Crystal & Symmetry & System & Theory & Remark & Result & lab value \\
\hline
Nb7C2N5 & Immm & Immm order with 29% unlike pairs & MACE-MPA-0 (machine-learned potential) & - & total energy minus that of the Immm configuration in which 48% of pairs are unlike 2.664 meV per atom & - \\
CHf$_2$N & C2/m, #12 & at 4.5 GPa & r2SCAN meta-GGA & - & distance from C to its farthest first-shell neighbor 2.284 Å; ΔV/V -1.597 % & - \\
SnTe$_3$ & P2$_1$/m, #11 & on the lattice of FeTe3 & rev-vdW-DF2 & - & mean nearest-neighbor separation 2.923 Å; ⟨d⟩ from the Sn site to its 7 NNs 3.046 Å & - \\
Pb3In4O9 & R32 & - & SevenNet-l3i5 (machine-learned potential) & - & V/N 15.3 Å³/atom & - \\
rock-salt ScN & Fm-3m & +0.75% biaxial strain in the (110) plane & OFR2 & doubtful: the gap is so narrow that the bands may be crossed or inverted & computed direct band gap 0.984 eV & unstrained ScN (rock-salt, Fm-3m): smallest direct gap = 2.1 eV \\
MnFe5Ni2 & I4/mmm & - & optPBE-vdW & doubtful: it includes the strain energy of another functional's geometry & enthalpy of formation 0.11 eV atom⁻¹ & - \\
CaFeSi2O6 & C2/c & spins ferromagnetic & LAK & - & net spin moment 0.40 μB per atom & - \\
PbGeTeO6 & P-6c2 & - & DFT-LDA & - & computed direct band gap 2.526 eV & - \\
Al$_3$GaSe$_6$ & Cm, #8 & -1.5% biaxial strain in the (001) plane & HSEsol & - & computed direct band gap 2.753 eV & - \\
Co$_2$NiO$_3$ & P$\bar{3}$m1, #164 & - & SevenNet-l3i5 (machine-learned potential) & not the ground state; doubtful: it relaxed to a cell whose proportions differ from the given one's by over 8% & V/N 9.7 Å³/atom & - \\
C5H10N10O2 & P-1 & - & rVV10 & doubtful: the cell isn't fully relaxed & computed direct band gap 3.058 eV & - \\
GaIn$_4$N$_5$ & I$\bar{4}$, #82 & +2.4% biaxial strain in the (001) plane & PET-OMat-S+D3(BJ) (machine-learned potential) & - & V/N 15.1 Å³/atom & - \\
HfNi$_5$ & Cmmm, #65 & - & GGA-PBEsol & - & V/N 11.8 Å³/atom & - \\
Zr3CrSe6 & R-3 & - & revTPSS & doubtful: it includes the strain energy of another functional's geometry & enthalpy of formation -1.24 eV atom⁻¹ & - \\
InPd$_6$Te & P4/mmm, #123 & - & MVS & - & density of states within about 0.2 eV of the Fermi energy 0.433 states/eV per atom & - \\
SrMg3PbN4 & Cm & -3% uniaxial strain along [001] & PET-OMat-S (machine-learned potential) & - & V/N 15.1 Å³/atom & - \\
C$_{10}$H$_{10}$O$_4$Te$_2$ & P$\bar{1}$, #2 & - & r2SCAN+D3(BJ) & - & reciprocal of the direction-averaged inverse hole effective mass 1.190 mₑ & - \\
NbCo8 & I4/mmm & on the lattice of NbRu8 & GGA-PBEsol & - & mean nearest-neighbor separation 2.563 Å; ⟨d⟩ from the Co site to its 12 NNs 2.685 Å & - \\
Ti3C2N & Immm & at 3 GPa & GFN1-xTB (tight binding) & - & V/N 9.5 Å³/atom & - \\
BaMgZn$_2$ & R3m, #160 & - & r2SCAN+SOC & - & V/N 27.5 Å³/atom & - \\
Sc4AgNi2Mg & R-3m & - & r2SCAN+rVV10 & - & computed electronic band gap 0.00 eV & - \\
ClSbSe & P2$_1$/m, #11 & - & rVV10 & - & V/N 28.9 Å³/atom & - \\
W & - & -2.25% uniaxial strain along [111], other dimensions held & r2SCAN meta-GGA & - & density of states within about 0.2 eV of the Fermi energy 0.389 states/eV per atom; average Fermi velocity 8.610 10⁵ m/s; longitudinal stress in uniaxial tension (+) or compression (−) -13.85 GPa & - \\
HfSnTaTe$_6$ & P3m1, #156 & +1.5% uniaxial strain along [1-100] & r2SCAN+D3(BJ) & - & density of states within about 0.2 eV of the Fermi energy 0.418 states/eV per atom; strain-induced change in total energy 1.412 meV per atom; longitudinal stress in uniaxial tension (+) or compression (−) 1.004 GPa & - \\